Computed values

PBEsol run on CaMnO3 [Pnma, No. 62] finished: mean linear thermal expansion at 300 K in the full quasi-harmonic approximation by PBEsol = 9.2 10⁻⁶/K, share of the positive part of the expansion at 300 K that modes with a negative Grüneisen parameter cancel, by PBEsol = 0.00 % [expt.: linear thermal expansion coefficient = 17.5 10⁻⁶/K]
PBEsol run on BaCaLa2O2F6 [P4mm] finished: mean linear thermal expansion at 300 K in the full quasi-harmonic approximation by PBEsol = 20.6 10⁻⁶/K, share of the positive part of the expansion at 300 K that modes with a negative Grüneisen parameter cancel, by PBEsol = 0.00 %, lowest thermal expansion in any direction at 300 K by PBEsol = 16.4 10⁻⁶/K, highest thermal expansion in any direction at 300 K by PBEsol = 19.1 10⁻⁶/K
PBEsol run on Rb2Ba2Mg7Ga4F24 [Fd-3m, No. 227] finished: mean linear thermal expansion at 300 K in the full quasi-harmonic approximation by PBEsol = 25.6 10⁻⁶/K, share of the positive part of the expansion at 300 K that modes with a negative Grüneisen parameter cancel, by PBEsol = 0.00 %
PBEsol run on TbB3O6 [C2/c] finished: mean linear thermal expansion at 300 K in the full quasi-harmonic approximation by PBEsol = 9.5 10⁻⁶/K, share of the positive part of the expansion at 300 K that modes with a negative Grüneisen parameter cancel, by PBEsol = 0.00 %, lowest thermal expansion in any direction at 300 K by PBEsol = -2.5 10⁻⁶/K, highest thermal expansion in any direction at 300 K by PBEsol = 18.8 10⁻⁶/K
PBEsol run on Ti2NiB2 [Cmmm, No. 65] finished: mean linear thermal expansion at 300 K in the full quasi-harmonic approximation by PBEsol = 7.1 10⁻⁶/K, share of the positive part of the expansion at 300 K that modes with a negative Grüneisen parameter cancel, by PBEsol = 0.00 %
PBEsol run on Nd4Zn12PbSnGe4 [Pmm2, No. 25] finished: mean linear thermal expansion at 300 K in the full quasi-harmonic approximation by PBEsol = 21.0 10⁻⁶/K, share of the positive part of the expansion at 300 K that modes with a negative Grüneisen parameter cancel, by PBEsol = 0.00 %